First-principles data

crystal  space group  case  functional  remark  result
amorphous SiO2 on amorphous InGaZnO4  -  Ga atom (bonded to 4 O at 1.81 to 1.89 Å; 2.2 Å from the defect's centre; 4.4 Å into the amorphous InGaZnO4 from the interface) at a Ga vacancy with added 2 H (charge -1; 2.4 Å into the amorphous InGaZnO4 from the interface) in a stack  HSE06 ΔSCF  atoms' shifts narrowly missed their lab check; one small model of the interface; includes a wider rearrangement of the stack; atoms move off their sites  ΔBE (Ga 2p, same atom, with defect minus without) -0.06 eV
initially clean Si(100)-p(2×2) with buckled dimers after adsorption of 6.8 S atoms per nm²  -  removal of one surface atom as SiS(g), surface unit cell of 1.18 nm²  r²SCAN+rVV10  not checked against measurements; a rebuilt layer, which a real surface needn't reach; an upper bound  energy required for removal at the least strongly held site found, any ligands being taken from the surface 4.31 eV
Ru(0001)-(2×2) with 0.25 ML of O in hcp sites  -  C atom (bonded to 3 H and C; C-C 1.53 Å; one of 3 alike) of intact adsorbed Hf(NEtMe)4, surface coverage 0.57 nm⁻²  r²SCAN ΔSCF on r²SCAN+rVV10 geometries  not checked against measurements; the hole is probably overscreened in this small cell; a charge-transfer final state, so the main line may lie higher  core-level C 1s binding-energy shift (relative to C bonded to 3 H and C in gaseous Hf(NEtMe)4, after adding the adsorbate-free surface's work function) 0.79 eV; final-state (screening) part of the C 1s shift (relative to C bonded to 3 H and C in gaseous Hf(NEtMe)4, after adding the adsorbate-free surface's work function) -0.91 eV
a-In–Ga–Zn–O with cation ratio In:Ga:Zn = 2:3:1  -  In atom (neighbours O at 2.13, 2.18, 2.22, 2.25 and 2.41 Å; H at 1.90 Å; nearest metal Zn at 3.20 Å; 1.9 Å from the defect) at interstitial H (charge -1; as H on metal; nearest metals In at 1.9 Å, In at 2.0 Å, Ga at 3.0 Å, Ga at 3.2 Å and In at 3.4 Å)  r²SCAN ΔSCF  not checked against measurements; a learned potential made the glass; the structure isn't a minimum in HSE06; usually not the lowest form at this charge; without the cell's charged background, about 0.2 eV higher per unit of positive charge  In 3d binding energy relative to the average for indium in the defect-free film 0.03 eV
gas-phase reaction Hf(CH3O)3Cp + cyclo[OSiH2OSiH2] → Hf(OSiH2OSiH2(cyclo[CHCHCHCHCH]))(CH3O)3  -  second reactant: a molecular model of a siloxane ring of two Si; surface modeled: silica  ωB97M-V//ωB97X-D3(BJ)  not checked against measurements  reaction Gibbs free energy (T = 100 °C, p = 1 bar) -20.2 kJ mol⁻¹; reaction Gibbs free energy (T = 200 °C, p = 1 bar) -3.7 kJ mol⁻¹; reaction Gibbs free energy (T = 300 °C, p = 1 bar) 13.0 kJ mol⁻¹; reaction Gibbs free energy (T = 400 °C, p = 1 bar) 29.6 kJ mol⁻¹
SiO2 on Si(001) (model 2)  -  Si dangling bond (backed by three Si, a centre of the Pb family) near the interface, 1.1 Å into the Si from interface 1, total charge +1, reaction: Si-H → bare Si + H in a nearby bond  r²SCAN + harmonic transition-state theory  one path at one site in one model; only H's modes are counted; no tunnelling; the same calculation in HSE06 missed its lab check  reverse H/D kinetic isotope effect at 125 °C 1.7; reverse H/D kinetic isotope effect at 400 °C 1.6
SiC  F-43m  interstitial Li at the C core of the Lomer edge dislocation, Burgers vector 1/2⟨110⟩, line along ⟨110⟩, glide plane (001), core structure: 5/7 ring, one defect per 12.3 Å of line  HSE06 on r²SCAN geometries  not checked against measurements; the crystal between the cell's cores is strongly sheared  ground-state charge of the core-segregated defect with E<sub>F</sub> at the middle of the band gap 1 e; thermodynamically stable defect charge state in bulk, midgap Fermi level 1 e
H<sub>2</sub>O(ads) on F-precovered Mo(321) with an F areal density of 10.8 × 10^14 cm⁻²  -  1.11 nm² surface supercell  optB88-vdW//rev-vdW-DF2  the same calculation in rev-vdW-DF2 missed its lab check on clean surfaces; it binds differently on the clean surface  adsorption energy penalty vs. the clean surface (positive = weaker binding) 0.36 eV
breaking of the Sn-O bond in a cluster model of SnO, Sn(OH)-OSnOH, on reaction with F⁻ in the aqueous phase  -  3 additional explicit water molecules, 1 M etchant, pathway in which the metal first binds the incoming group  PBE0-D3(BJ)/SMD//B3LYP-D4  this method missed its lab check; includes the metal's uptake of water; the metal may hold too few waters; forms with a further bridge, which can be much lower, were left out  free energy of the pre-reaction complex with respect to the isolated reactants at 25 °C -50.8 kJ mol⁻¹; G(TS1) − G(separated reactants) for Sn–F formation at 25 °C -28.9 kJ mol⁻¹; Gibbs free energy change from the separated reactants to the bond-intact intermediate bearing a new non-water ligand on the metal center at 25 °C -73.6 kJ mol⁻¹; Gibbs energy at 25 °C of the second transition state, where the tin–oxygen bond breaks, referenced to infinitely separated reactants -46.1 kJ mol⁻¹; G(product complex) − G(separated reactants) at 25 °C -52.0 kJ mol⁻¹
a-In–Ga–Zn–O with cation ratio In:Ga:Zn = 3:1:1  -  Zn atom (bonded to 5 O at 1.98 to 2.13 Å), pristine, quenched model 8  DFT-r2SCAN  such values missed their lab check; a learned potential made the glass  ⁶⁷Zn quadrupole coupling C_Q (eQV_zz/h) 6.7 MHz; EFG asymmetry parameter η 0.51
boron diffusion along the coincidence-site-lattice interface between rhodium (111) and nitrogen-terminated TiN(111)  -  16:13 lattice match, 13.9° rotation, strains of -0.4% and -0.4% in TiN  DFT-r2SCAN  this method missed its lab check; an idealized interface  Q ∥ [-101] (incl. any defect formation) 1.24 eV; Q ∥ [1-21] (incl. any defect formation) 1.24 eV; activation energy difference relative to bulk diffusion, along the easiest direction -0.92 eV; activation enthalpy of s·δ·D<sub>gb</sub> relative to volume diffusion, lowest-energy direction -1.08 eV
H abstraction from adsorbed SiHOC(CH<sub>3</sub>)(CHC(CH<sub>3</sub>)(O)) to give adsorbed SiOC(CH<sub>3</sub>)(CHC(CH<sub>3</sub>)(O)) and adsorbed H on the Sc/Si-terminated ScSi(010) surface (axes c < a < b)  -  -  RPBE//rev-vdW-DF2  the barrier may be too low, as DFT didn't follow the whole path  activation energy (E<sub>a</sub>) relative to the adsorbed reactant state 0.81 eV
Zn on Hf's site near the interface of amorphous HfO2 on amorphous In3GaZn2O8  -  2.0 Å into the amorphous HfO2 from interface 1, at a site bonded to 8 O  HISS  one site in one model; a metastable level in HSE06; includes a wider rearrangement of the stack; involves a charge at which the stack's own anions bond to each other; not converged with the cell's size; the same calculation in HSE06 missed its lab check  trap energy E<sub>T</sub> − E<sub>V</sub> for the 0/-1 transition, with respect to the a-In<sub>3</sub>GaZn<sub>2</sub>O<sub>8</sub> valence band 2.23 eV
a-In-Zn-O (cation ratio In:Zn = 1:5)  -  O atom (neighbours Zn at 1.91 Å (which has 4 O), Zn at 1.93 Å (4 O), In at 2.02 Å (5 O)), pristine, quenched model 6  DFT-r2SCAN  not checked against measurements; a learned potential made the glass  initial-state O 1s core-level binding energy shift relative to the O average in the defect-free film -0.61 eV
a-Ga-Zn-O (cation ratio Ga:Zn = 2:1)  -  O atom (neighbours Ga at 1.86 Å (which has 4 O), Ga at 1.89 Å (4 O), Ga at 1.90 Å (4 O)), no defects, quench #8, broadening = 1 eV, energy calibrated to expt. ZnO peak  r²SCAN with half a core hole  not checked against measurements; a learned potential made the glass  cross section at the 1st of 3 maxima in the O K-edge NEXAFS spectrum 0.79 Mb; maximum cross-section σ<sub>max</sub> of O K-edge absorption peak 2 of 3 1.78 Mb; O K-edge NEXAFS cross section at the 3rd of 3 maxima 0.49 Mb
one H<sub>2</sub>O molecule on free-standing monolayer h-BN with a four-atom pore (one N and its three nearest neighbours) whose 6 edge atoms are each terminated by one H  -  -  transition-state theory on HSE06-D3(BJ) on r²SCAN+rVV10 geometries  not checked against measurements; rough, by a factor of ten or more; no tunnelling  log10(rate/s⁻¹) for single-pore barrier crossing from the gas (p = 1 bar, T = 25 °C) -6.9; log10(rate/s⁻¹) for single-pore barrier crossing from the gas (p = 1 bar, T = 400 °C) -0.5
indium(III) phosphide  -  pair made of a vacant In site and the H interstitial, charge -1, spin 1/2, about Cs symmetry, nucleus: P with 3 In at 2.56 Å, with the most spin  DFT-HSE06  the isotropic part lacks core polarization  ³¹P Fermi contact hyperfine constant 261 MHz; ³¹P anisotropic hyperfine coupling constant b (A∥ = a + 2b) 238 MHz
O_i near the Al<sub>2</sub>O<sub>3</sub>/Al<sub>0.25</sub>Ga<sub>0.75</sub>N(0001) interface  -  interface 1: Ga-polar Al<sub>0.25</sub>Ga<sub>0.75</sub>N (0001) vs. amorphous Al<sub>2</sub>O<sub>3</sub>, site 3.8 Å inside the Al<sub>2</sub>O<sub>3</sub>, bonded to 2 Al + 1 O when charged 0, to 3 Al when charged -2  DFT-r2SCAN  one site in one model; the same calculation in HSE06 missed its lab check  defect effective U parameter centered on charge state -1 0.01 eV
the third transition state in the aqueous cleavage of the Si-N bond of Si(NH2)2F-N(SiH3)2 (a cluster model of silicon nitride) by water (helped by NH3)  -  3 further explicit waters, etchant at 1 mol/L, associative path; at this point: H transfer  B3LYP-D4/C-PCM  -  Si-N bond distance (bond to the leaving group) 1.769 Å; magnitude of the imaginary vibrational frequency 1087 cm-1
glassy TiSi<sub>2</sub>O<sub>6</sub>  -  one CO molecule, lowest-energy interstitial site of one cell, centre 3.12 Å from the nearest pristine host atom, shortest contact with the host C···Ti 2.44 Å  rev-vdW-DF2 on r²SCAN+rVV10 geometries  not checked against measurements; a learned potential made the glass  solution energy (relative to the free gas, negative if bound) -0.49 eV
bare rutile SnO<sub>2</sub>(110)  -  ordered monolayer of the amine C8H19N (R-NH2 → RNH2*, R = octyl), areal density 4.66 nm⁻², 2-molecule supercell  BEEF-vdW on rev-vdW-DF2 geometries  this kind of calculation missed its lab check; sensitive to the slab's thickness; such changes were mostly too negative; not every molecule is bonded to the surface  coating-induced vacuum level shift without band bending -2.07 eV
β-silicon nitride  -  pair made of C on the Si site and C on the Si site, net spin moment: 1 μB for charge -1, 0 μB for charge -2, metastable defect configuration for charge -1  DFT-HSE06  one charge is never the lowest (negative U)  (1-/2-) double acceptor level above the valence band 1.41 eV; (1-/2-) double acceptor level below the conduction band 4.35 eV
0.25 ML O(fcc)/Ir(111)-(2×2)  -  Cl atom (in Cl4Nb; bonded to Nb) of reacted NbCl5 (split into Cl4Nb (on Ir and O) and Cl (on Ir)), surface coverage 0.98 nm⁻²  PBEsol ΔSCF on r²SCAN+rVV10 geometries  not checked against measurements; other products may be lower  ΔE<sub>B</sub>(Cl 2p3/2) + Φ(adsorbate-free surface), relative to the average over 5 Cl bonded to Nb in gaseous NbCl<sub>5</sub> -2.43 eV
Ta2N  P-3m1  free-standing 1.08 nm diameter [2-1-10] nanowire, 21 atoms per repeat, as Ta14N7  DFT-r2SCAN  -  broken-bond fraction of the ideal bulk-truncated structure (bulk bonds ≤ 2.61 Å) 12 %; fraction of undercoordinated atoms in the ideal bulk-cut structure 33 %
a free-standing (110) film of 6 cation layers cut from rutile (P42/mnm) GeO2  -  2×1 cell, bare, doped with 2 Al for Ge and 1 O vacancy per 36 Å² cell, dopants in the second cation layer  LDA on r²SCAN+rVV10 geometries  the same calculation in r2SCAN+rVV10 missed its lab check  dopant segregation energy referenced to the central layers of the film (negative values favour segregation) -0.094 eV per Al
bare Au(111)  -  ordered monolayer of the alkyne C14H26 (R-C≡CH → RCC* + ½ H2, R = dodecyl), 3.92 molecules per nm², 2 per cell  BEEF-vdW on rev-vdW-DF2 geometries  not checked against measurements; without the herringbone reconstruction  energy change per molecule on reaction of the gas with the uncoated surface (negative if energy is released) 0.02 eV; WF of the uncoated surface 5.39 eV
otherwise adsorbate-free GaN(10-10) surface  -  reaction H* + H* → H2(g) (recombinative desorption) at two bonded surface atoms (Sc-H and N-H), surface cell area 1.32 nm²  rev-vdW-DF2//r²SCAN+rVV10  not checked against measurements  energy change of reaction, final state = separated products 0.66 eV; reaction energy with products still adsorbed 0.41 eV; energy cost of desorbing the gaseous product from the surface 0.25 eV
the aqueous half-reaction [Cu(H3SiO4)2(H2O)3] + e⁻ ⇌ [Cu(H3SiO4)2]⁻ + 3 H2O  -  ligand, in any protonation state: silicate  PBE0-D3(BJ)/SMD//B3LYP-D4 with 12 explicit outer waters  the method's mean absolute error on like measurements is 0.19 V  E°_red (vs. SHE) 0.32 V
cyclo-C(CH<sub>2</sub>CH<sub>3</sub>)(SiI<sub>3</sub>)CHCHCHCH/CoSi<sub>2</sub>(110) (Co/Si termination)  -  -  detailed balance with unit sticking on rev-vdW-DF2  this method missed its lab check on binding energies  log10 k<sub>des</sub> (s⁻¹) at 200 °C 6.2; log10 k<sub>des</sub> (s⁻¹) at 300 °C 8.3; log10 k<sub>des</sub> (s⁻¹) at 400 °C 9.7
In replacing As near the interface of HfO<sub>2</sub> on In-terminated InAs(001)  -  1.1 Å into the InAs from interface 2, the lower cation-terminated (001) face of InAs against HfO2, at a site bonded to 4 In  DFT-HSE06  one site in one model; this method missed its lab check  isotropic In-115 hyperfine coupling constant of the atom with the largest spin density, charge state -1 -45.7 MHz
(001) silicon with HfO<sub>2</sub> over an interlayer of SiO<sub>2</sub>  -  O atom (bonded to 3 Hf at 2.03 to 2.19 Å; 2.4 Å from the defect's centre; 3.3 Å into the amorphous HfO2 from the SiO2/HfO2 interface nearest the channel's upper face) at an O vacancy (charge +1; spin moment 1 μB; 2.7 Å into the amorphous HfO2 from the SiO2/HfO2 interface nearest the channel's upper face) in a stack  DFT-HSE06  one small model of the interface  net charge on O from ground-state IAO population analysis -0.75 e
monoclinic zirconium oxide  P2<sub>1</sub>/c, No. 14  pair made of Ta on the Zr site and a vacant Zr site, in the q = -3 charge state  DFT-r2SCAN  such values missed their lab check  initial-state chemical shift of the oxygen 1s binding energy for one atom 1.3 Å from the centre of the defect, referenced to the perfect lattice -0.58 eV; initial-state chemical shift of the oxygen 1s binding energy for one atom 1.4 Å from the centre of the defect, referenced to the perfect lattice -0.37 eV; initial-state chemical shift of the oxygen 1s binding energy for one atom 2.5 Å from the centre of the defect, referenced to the perfect lattice -0.05 eV; initial-state chemical shift of the oxygen 1s binding energy for one atom 2.6 Å from the centre of the defect, referenced to the perfect lattice -1.21 eV; initial-state chemical shift of the oxygen 1s binding energy for one atom 2.7 Å from the centre of the defect, referenced to the perfect lattice -0.39 eV; initial-state chemical shift of the oxygen 1s binding energy for one atom 2.8 Å from the centre of the defect, referenced to the perfect lattice -0.92 eV